DFT results

Sn$_{3}$In$_{4}$O$_{12}$ (space group #2)
functional: DFT-HSE06
formation energy from the elements: -1.61 eV/atom

MnCeBa$_{2}$O$_{5}$ (space group #74)
functional: r2SCAN+U
formation energy from the elements: -3.04 eV/atom

Hg$_{2}$Ag$_{2}$Te$_{3}$O$_{12}$ (space group #14)
functional: DFT-HSE06
formation energy from the elements: -0.66 eV/atom

Bi$_{2}$Pb$_{5}$S$_{8}$ (space group #164)
functional: r2SCAN+rVV10
formation energy from the elements: -0.58 eV/atom